Simulation summary

compound, system, theory, remark, reaction energy relative to the gas-phase molecule and the pristine glass (negative = exothermic) [eV]
amorphous SiBCN with 8% H (modelled as Si28B24N54C8H10), "reaction B-C + H2 → B-H + H-C of one molecule with one B-C bond, at one 1.42 Å bond picked for a low product, with the attacked B bonded to 1 N and 1 C, and the leaving C to 1 B and 2 Si at angles of 117° and 125° to the bond", r²SCAN on r²SCAN+rVV10 geometries, the same calculation in r2SCAN+rVV10 missed its lab check on reaction energies; the glass is a bond-switching model; other bonds change too; this glass's gap and easiest reactions may be those of defects; the attacked bond doesn't fully break, -1.16